Calculated properties

1. triclinic TlDy15O23(O2) (P1): derived from HSE06, and from the study of self-trapping (r²SCAN, with the carrier's self-interaction removed), with any spin-orbit correction (remark: 4f levels left out) calculated band gap, with any spin-orbit shift, less the depth of the self-trapped hole's level 1.44 eV
2. hexagonal Mg2Sn3O8 (P63mc): derived from HSE06, and from the study of self-trapping (r²SCAN, with the carrier's self-interaction removed), with any spin-orbit correction calculated band gap, with any spin-orbit shift, less the depth of the self-trapped hole's level 2.00 eV
3. monoclinic Na2ZnSiO4 (sodium zinc orthosilicate) (Pc): derived from HSE06, and from the study of self-trapping (r²SCAN, with the carrier's self-interaction removed), with any spin-orbit correction calculated band gap, with any spin-orbit shift, less the depth of the self-trapped hole's level 3.36 eV
4. monoclinic (NH4)3Zn5In2F15 (C2): derived from HSE06, and from the study of self-trapping (r²SCAN, with the carrier's self-interaction removed), with any spin-orbit correction calculated band gap, with any spin-orbit shift, less the depth of the self-trapped hole's level 1.38 eV
5. monoclinic K4CuCl5 (P21/m): derived from HSE06, and from the study of self-trapping (r²SCAN, with the carrier's self-interaction removed), with any spin-orbit correction calculated band gap, with any spin-orbit shift, less the depth of the self-trapped hole's level 2.73 eV
6. K4Zn2OS3 (Cm): derived from HSE06, and from the study of self-trapping (r²SCAN, with the carrier's self-interaction removed), with any spin-orbit correction calculated band gap, with any spin-orbit shift, less the depth of the self-trapped hole's level 2.11 eV
7. trigonal NaLiCuPO4 (P32): derived from HSE06, and from the study of self-trapping (r²SCAN, with the carrier's self-interaction removed), with any spin-orbit correction calculated band gap, with any spin-orbit shift, less the depth of the self-trapped hole's level 1.39 eV
8. NaAgAl2F8 (Amm2): derived from HSE06, and from the study of self-trapping (r²SCAN, with the carrier's self-interaction removed), with any spin-orbit correction calculated band gap, with any spin-orbit shift, less the depth of the self-trapped hole's level 1.64 eV